Computed values

Ag1 Ge2 Ir1 Sr1 (space group I-4m2) by GGA-PBEsol -> phonon-limited resistivity at 300 K 25.9 μΩ cm
IrCuAl3 (space group I4mm) by HSE -> lowest optical phonon at the zone centre (negative if imaginary) 88.89 cm⁻¹
SrAgNiZn (space group R3m) by MACE-MPA-0 (machine-learned potential) -> shear modulus (Hill average) 15.25 GPa, Young's modulus (Hill average) 41.06 GPa, elastic constant C11 100.0 GPa, elastic constant C12 60.94 GPa, elastic constant C13 13.01 GPa, elastic constant C33 60.34 GPa
NaGaSe2 (space group R-3m) by GGA-PBEsol -> bulk modulus 48 GPa